Simulation summary

elementary step MoO<sub>2</sub>Br<sub>2</sub>* + Si* ⟶ MoO<sub>2</sub>Br* + SiBr* on Si-precovered Mo(321) at 5.4 Si per nm², 1.11 nm² cell; rev-vdW-DF2; TS Mo···Br distance (bond cleavage): 3.06 Å; r(Br···Si) of the newly forming bond in the transition structure: 2.54 Å; modulus of the imaginary harmonic frequency of the transition structure on a rigid slab: 72 1/cm; net QTAIM charge on the adsorbate in the transition state: -1.94 e; ZPE correction to the forward barrier: -0.01 eV